DFT results

Cu1 Sn1 Sr1 (space group P6₃/mmc) by r²SCAN (remark: without LO-TO splitting) -> highest Γ-point phonon frequency 203 cm^-1